Simulation summary

A neutral titanium-site vacancy (V(Ti)) (6-fold site) in Ti3GeN2 (P6_3/mmc) (48-atom simulation cell) was studied in LDA, where its N(E) within ~0.4 eV of E_F equals 0.480 states/eV per atom.
A neutral tantalum-site vacancy (V(Ta)) in TaW4 (I4/m) (25-atom simulation cell) was studied in r²SCAN, where its N(E) within ~0.4 eV of E_F equals 0.523 states/eV per atom.
Within LDA, RuIr2Si2 (P-3m1) is found to have a N(E) within ~0.4 eV of E_F of 0.576 states/eV per atom.
Within BEEF-vdW, TaZn3 (P6_3/mmc) is found to have a N(E) within ~0.4 eV of E_F of 0.372 states/eV per atom.